First-principles data

Compound & Space group & System & Method & Remark & Result \\
\hline
baddeleyite-type HfO2 & - & Cu_i, net spin moment: 1 μB for charge +2, 0 μB for charge +1 & HISS & one vibration describes it poorly; such barriers missed their lab check, and real ones can be far lower & Eb,n (classical, CC diagram, q = +2 before capture) 2.46 eV; Eb (Marcus), electron capture, q = +2 0.43 eV \\
wurtzite GaN & P63mc & Si on N's site, net spin 2 μB at charge +1 and 1 μB at charge 0 & HISS & one charge is never the lowest (negative U); the same atoms are lower as another defect; the carrier changes its orbital on the way; from an extrapolated curve; such barriers missed their lab check, and real ones can be far lower & Eb,n (classical, CC diagram, q = +1 before capture) 1.30 eV; classical h⁺ capture barrier (CCD curve crossing, q_initial = 0) 0.45 eV \\
diamond cubic Si & Fd-3m, No. 227 & Tl_Si, net spin moment: 1 μB for charge 0, 0 μB for charge -1 & HSE06 & from an extrapolated curve; such barriers missed their lab check, and real ones can be far lower & Eb,n (classical, CC diagram, q = 0 before capture) 0.93 eV; classical h⁺ capture barrier (CCD curve crossing, q_initial = -1) 0.14 eV \\
4H-SiC & - & Fe_i, M_tot = 0 μ_B at q = +2, M_tot = 1 μ_B at q = +1, metastable state at q = +1 & DD-r2SCAN & a lower electronic state was found; from an extrapolated curve; such barriers missed their lab check, and real ones can be far lower & Eb,n (classical, CC diagram, q = +2 before capture) 2.43 eV \\
alpha-quartz SiO2 & P3_221, No. 154 & Fe_i, M_tot = 3 μ_B at q = +1, M_tot = 4 μ_B at q = 0, metastable state at q = 0 & DD-r2SCAN & from an extrapolated curve; such barriers missed their lab check, and real ones can be far lower & Eb,n (classical, CC diagram, q = +1 before capture) 0.09 eV \\
β-Si3N4 & - & Ir_i, net spin moment: 0 μB for charge -1, 1 μB for charge -2 & DD-r2SCAN & one charge is never the lowest (negative U); the carrier changes its orbital on the way; from an extrapolated curve; such barriers missed their lab check, and real ones can be far lower & Eb,n (classical, CC diagram, q = -1 before capture) 0.04 eV \\
InGaZnO4 & P2/m, No. 10 & V_In, cation-ordered structure, In site coordinated by 6 O, average distance 2.19 Å, total magnetic moment 2 μB for q = -1 and 1 μB for q = -2 & r²SCAN & one charge is never the lowest (negative U); from an extrapolated curve; such barriers missed their lab check, and real ones can be far lower & Eb,n (classical, CC diagram, q = -1 before capture) 0.44 eV; Eb (Marcus), electron capture, q = -1 0.69 eV; classical h⁺ capture barrier (CCD curve crossing, q_initial = -2) 0.01 eV; Marcus-theory energy barrier to hole capture, initial charge -2 0.00 eV \\
cubic diamond (C) & - & Al_C, net spin moment: 1 μB for charge 0, 0 μB for charge -1 & r²SCAN & the carrier changes its orbital on the way; from an extrapolated curve; such barriers missed their lab check, and real ones can be far lower & classical h⁺ capture barrier (CCD curve crossing, q_initial = -1) 1.07 eV \\
m-ZrO2 & - & V_Zr, M_tot = 1 μ_B at q = -1, M_tot = 0 μ_B at q = -2, metastable state at q = -1 & HISS & one charge is never the lowest (negative U); the host also self-traps holes; from an extrapolated curve; such barriers missed their lab check, and real ones can be far lower & classical h⁺ capture barrier (CCD curve crossing, q_initial = -2) 0.13 eV \\